Simulation summary

willemite-II Si3N4; r²SCAN (remark: doubtful: it includes the strain energy of another functional's geometry); energy relative to the P63/m structure 99.47 meV/atom